Simulation summary

## 4H-SiC (P63mc), Si on C's site next to interstitial H, on the hexagonal site of C, net spin 0 μB at charge +1 and 1 μB at charge 0, in a metastable form at charge +1
DD-r²SCAN + one-dimensional multiphonon theory with HSE06 coupling results
remark: one charge is never the lowest (negative U); one vibration describes it poorly; from an extrapolated curve; near or past the s-wave limit, so it only shows fast capture; such values missed their lab check badly, and real capture can be far faster
direct multiphonon capture cross-section at 300 K (electron capture at charge +1): 7.3e-13 cm²

## bixbyite diindium trioxide, O_i-H_i associate, total magnetic moment 1 μB for q = +2 and 0 μB for q = +1, metastable configuration at q = +1
r²SCAN + one-dimensional multiphonon theory with HSE06 coupling results
remark: the pair isn't bound at some charges; from an extrapolated curve; other routes probably dominate; such values missed their lab check badly, and real capture can be far faster
direct multiphonon capture cross-section at 300 K (electron capture at charge +2): 1.5e-15 cm²

## zinc-blende GaP (F-43m), Hf on Ga's site, net spin 0 μB at charge +1 and 1 μB at charge 0
HISS + one-dimensional multiphonon theory with HSE06 coupling results
remark: from an extrapolated curve; other routes probably dominate; such values missed their lab check badly, and real capture can be far faster
direct multiphonon capture cross-section at 300 K (electron capture at charge +1): 6.9e-24 cm²

## zinc-blende GaSb (F-43m), Sb on Ga's site, net spin 0 μB at charge +2 and 1 μB at charge +1
r²SCAN + one-dimensional multiphonon theory with HSE06 coupling results
remark: from an extrapolated curve; other routes probably dominate; such values missed their lab check badly, and real capture can be far faster
direct multiphonon capture cross-section at 300 K (electron capture at charge +2): 9.1e-16 cm²